DFT results

[vdW-DF2] AlCu3La2 in P6_3/mmc, (10-10) face, t_film = 4.8 Å: density of states N(E) averaged over approximately E_F ± 0.2 eV = 1.156 states/eV per atom
[DFT (r2SCAN)] SnCd2GeAs4 in I-42m: density of states N(E) averaged over approximately E_F ± 0.2 eV = 0.065 states/eV per atom
[DFT-PBEsol] Ga4Cu2YCa in Amm2, (110) face, t_film = 8.9 Å (remark: doubtful): density of states N(E) averaged over approximately E_F ± 0.2 eV = 0.409 states/eV per atom
[hybrid DFT (HSE06)] Cu2AgSrSb2 in P-3m1, (10-10) face, t_film = 15.2 Å: density of states N(E) averaged over approximately E_F ± 0.2 eV = 0.351 states/eV per atom
[DFT-PBEsol] RuPdGa2 in P4/mmm, (110) surface, 8.6 Å film: density of states N(E) averaged over approximately E_F ± 0.2 eV = 0.496 states/eV per atom
[DFT-PBEsol] Zn3Ni2Pd in P4/mmm, (110) face, t_film = 3.9 Å (remark: doubtful): density of states N(E) averaged over approximately E_F ± 0.2 eV = 0.487 states/eV per atom
[DFT (r2SCAN)] Al3CoRhIr in P4mm, (110) face, t_film = 4.2 Å (remark: doubtful): density of states N(E) averaged over approximately E_F ± 0.2 eV = 0.533 states/eV per atom
[DFT (r2SCAN)] Hf4RuZn3 in P4/mmm, (110) surface, 6.9 Å film: density of states N(E) averaged over approximately E_F ± 0.2 eV = 0.959 states/eV per atom
[HISS] MnGaSn, (001) film, about 12 Å thick: density of states N(E) averaged over approximately E_F ± 0.2 eV = 0.308 states/eV per atom, spin polarization near the Fermi level = -31.07 %, highest spin moment of any atom = 3.922 μB
[DFT (r2SCAN)] Ca5Sr3 in R-3m, (11-20) face, t_film = 6.0 Å (remark: doubtful): density of states N(E) averaged over approximately E_F ± 0.2 eV = 1.684 states/eV per atom
[hybrid DFT (HSE06)] In3Sb2 in P-3m1, (10-10) face, t_film = 4.2 Å (remark: doubtful): density of states N(E) averaged over approximately E_F ± 0.2 eV = 0.602 states/eV per atom
[DFT-PBEsol] RuLa3Te in C2/m, (010) face, t_film = 8.6 Å: density of states N(E) averaged over approximately E_F ± 0.2 eV = 0.762 states/eV per atom
[hybrid DFT (HSE06)] Co3Fe in R-3m, (11-20) face, t_film = 7.4 Å: density of states N(E) averaged over approximately E_F ± 0.2 eV = 0.223 states/eV per atom, spin polarization near the Fermi level = 16.37 %, highest spin moment of any atom = 3.382 μB
[DFT-PBEsol] AuSn, (110)-oriented slab, approx. thickness 15 Å, In instead of the outermost Sn: density of states N(E) averaged over approximately E_F ± 0.2 eV = 0.412 states/eV per atom
[DFT-PBEsol] NiIrGe2 in Pmc2_1: density of states N(E) averaged over approximately E_F ± 0.2 eV = 0.313 states/eV per atom, Voigt–Reuss–Hill shear modulus = 76.00 GPa, aggregate Young's modulus Y (VRH) = 198.9 GPa, Poisson's ratio (Hill) = 0.309, longitudinal acoustic velocity (polycrystalline average) = 4.882 km/s, transverse wave speed c_T in a polycrystalline solid = 2.569 km/s
[WC] La2MgCa in P4/mmm, (110) face, t_film = 11.3 Å: density of states N(E) averaged over approximately E_F ± 0.2 eV = 1.217 states/eV per atom